| Compound | Symmetry | System | Functional | Remark | Result |
|---|---|---|---|---|---|
| zinc blende GaAs | - | substitutional O on the As site neighboring H at an interstitial site, N↑ − N↓ equivalent to 1 μB at q = +1 and 0 μB at q = 0, higher-lying local minimum at q = 0 | DD-r2SCAN | one charge is never the lowest (negative U); it has rearranged away from the named sites | transition level above valence band (+1/0) 0.52 eV; transition level below conduction band (+1/0) 0.83 eV |
| antipolar orthorhombic (Pbca) ZrO2 with Al on 6.25% of the cation sites and compensating vacancies on 1.56% of the O sites, with the dopants filling adjacent cation planes in turn, normal to the polar phase's b axis | - | stress-free, Zr30Al2O63 cell | r2SCAN meta-GGA | not checked against measurements | shortest edge of the pseudocubic cell 5.035 Å; middle edge of the pseudocubic cell 5.083 Å; longest edge of the pseudocubic cell 5.242 Å |
| 2×1-reconstructed Si(100) with each dimer atom terminated by one H | - | reaction Si-H* + MnCp2 → Si-Mn(C5H5)* + CpH (ligand exchange on a hydrogen-ended surface), surface cell area 1.18 nm² | r2SCAN+rVV10 | not checked against measurements; a higher saddle may lie on the way; a spin crossing wasn't calculated; its electronic state is in doubt; the path was followed in a higher electronic state; the saddle covers only a later part of the step | activation barrier (from the adsorbed state) 1.21 eV; transition-state energy (relative to the separated reactants) 0.37 eV; overall barrier (largest rise from any state to a later one, desorption included) 1.21 eV |
| bare (0001)-oriented titanium surface | - | surface Ti atom (bonded to 9 Ti, and to O of the adsorbate; level with the adsorbate-free surface's top heavy atom; one of 6 alike) beside reacted RuO4 (split into ORu (on Ti) and 3 × O (on Ti)), adsorbate coverage of 0.84 per nm² | r2SCAN on r2SCAN+rVV10 geometries | other products may be lower | Bader charge of Ti (ground state) 0.22 e; Bader charge of Ti (with the core hole, counting its charge) -0.29 e; range of the initial-state Ti 2p3/2 shifts over the like atoms (highest less lowest) 0.19 eV |
| C interstitial at the coincidence-site interface between θ-CuAl<sub>2</sub>(001) (Al-terminated) and WC-type TaN(0001) (Ta-terminated) | - | Γ = 1/1.08 atoms/nm², 3:15 interface supercell, twisted by 15°, TaN lattice strained 0.1% and -3.7% | GGA-PBEsol | the same calculation in r2SCAN missed its lab check; an idealized interface, with no sites tried inside the TaN; the fracture surfaces are metastable; may depend strongly on the coverage; the conductor would break within itself first | Rice-Wang change in the work of separation per solute atom (negative if embrittling) (solute on the TaN fracture surface) -0.83 eV |
| bulk BAs (F-43m) in which 1.56% of the boron sites are occupied by tin (impurity density 5.7×10²⁰ cm⁻³) | - | neutral dopants on a regular lattice, r2SCAN cell of the dopant-free crystal, SOC off | TASK on r2SCAN geometries | the same calculation in HSE06 missed its lab check | Fermi level above the valence band edge 1.671 eV; optical effective mass of the electrons 0.316 m_e; unscreened plasma energy 1.58 eV |
| the reaction Si3H8* → SiH3SiH2SiH2* + H* on Ni-terminated δ-Ni2Si(100) (axes b < a < c) precovered with 2.9 CH2CHCH2 per nm² | - | 1.05 nm² cell | rev-vdW-DF2 | this method missed its lab check on clean surfaces' barriers; the layer rearranges into a higher form than its reference, and a lower one may exist; an adsorbate has partly split; it may split as it lands | activation barrier from the adsorbed reactant 0.35 eV |
| NaCl | Fm-3m, no. 225 | fully relaxed (110)[1-10] shear deformation | r2SCAN meta-GGA | on a k-mesh that may miss the band edges; past the first instability in r2SCAN | calculated band gap (at 20.1% shear strain) 5.65 eV; calculated band gap (at 21% shear strain) 5.63 eV; calculated band gap (at 22.4% shear strain) 5.60 eV; calculated band gap (at 24.5% shear strain) 5.55 eV; calculated band gap (at 28% shear strain) 5.47 eV |